DFT results

- MnCrCu₂O₄ (C2/c, monoclinic): PBE+U largest spin moment on one atom 4.500 μB
- MgMnBO4 (Ccc2): DFT-r2SCAN largest spin moment on one atom 3.690 μB